Simulation summary

* W₂Al₂BC (space group Amm2): LAK density of electronic states g(E) within roughly 0.2 eV on either side of the Fermi level 0.312 states/eV per atom
* MoAg (space group Pmma): PBE+rVV10L density of electronic states g(E) within roughly 0.2 eV on either side of the Fermi level 0.828 states/eV per atom, mean Fermi speed 3.828 10⁵ m/s
* Ti2W2C3N (space group Fmm2): r2SCAN density of electronic states g(E) within roughly 0.2 eV on either side of the Fermi level 0.513 states/eV per atom, spin polarization near the Fermi level 9.95 %, maximum site-projected spin moment 0.401 Bohr magnetons
* PdPtSbNa (space group P3m1), in the unit cell of PdPtSbBi: PBEsol density of electronic states g(E) within roughly 0.2 eV on either side of the Fermi level 0.558 states/eV per atom, mean Fermi speed 4.784 10⁵ m/s
* WMo₂ (space group P3̄m1), +1% biaxial strain in (0001), no Poisson relaxation: r2SCAN density of electronic states g(E) within roughly 0.2 eV on either side of the Fermi level 0.508 states/eV per atom, mean Fermi speed 7.835 10⁵ m/s, E(ε) − E(0) 5.976 meV per atom, mean in-plane stress (negative in compression) 6.363 GPa
* AgCu₂Sn (space group Pmn2₁), biaxial ε_∥ = +1%, (001) plane: LDA density of electronic states g(E) within roughly 0.2 eV on either side of the Fermi level 0.287 states/eV per atom
* Sn2NbSe3Te3 (space group P3m1): r²SCAN+rVV10 density of electronic states g(E) within roughly 0.2 eV on either side of the Fermi level 0.550 states/eV per atom
* NbNi₄ (space group I4/m): PBEsol density of electronic states g(E) within roughly 0.2 eV on either side of the Fermi level 1.094 states/eV per atom